DFT results

GGA-PBEsol predicts that a neutral silicon vacancy defect (Vac_{Si}) in monoclinic AlCoSi (P21/m, #11) (supercell size: 36 atoms, reference: pure elements) has a formation energy of 2.54 eV.
PET-OMat-S (machine-learned potential) predicts that a neutral nitrogen vacancy defect (Vac_{N}) (next to 4 Ga) in trigonal Ga2InN2As (P3m1, #156) (supercell size: 48 atoms, reference: pure elements) has a formation energy of 1.27 eV.
r²SCAN gives a neutral gallium interstitial (Ga_{i}) in tetragonal Sn2GaIn9 (P4/mmm, #123) (supercell size: 24 atoms, reference: pure elements) (remark: doubtful: it includes the strain energy of another functional's geometry) a formation energy of 0.37 eV.
r²SCAN gives neutral silver on the indium site (Ag_{In}) in tetragonal InAg2Zr (P4mm, #99) (supercell size: 32 atoms, reference: pure elements) a formation energy of 0.52 eV.
r²SCAN gives a neutral oxygen vacancy defect (Vac_{O}) in rhombohedral SrB2NbO6 (R-3, #148) (supercell size: 30 atoms, reference: pure elements) a formation energy of 5.46 eV.
rVV10 predicts that a neutral tellurium vacancy defect (Vac_{Te}) (site 1 of 5) in triclinic Pd3Zr2Te10 (P-1, #2) (supercell size: 30 atoms, reference: pure elements) has a formation energy of 1.20 eV.
PBEsol+D3(BJ) predicts that neutral magnesium on the cadmium site (Mg_{Cd}) in monoclinic ZnCdMg2Te4 (Cm, #8) (supercell size: 32 atoms, reference: pure elements) (remark: doubtful: it includes the strain energy of another functional's geometry) has a formation energy of -1.07 eV.
BLYP gives a neutral nitrogen interstitial defect (N_{i}) in cubic PtCaP (P213, #198) (supercell size: 24 atoms, reference: pure elements) (remark: doubtful: it includes the strain energy of another functional's geometry) a formation energy of 0.65 eV.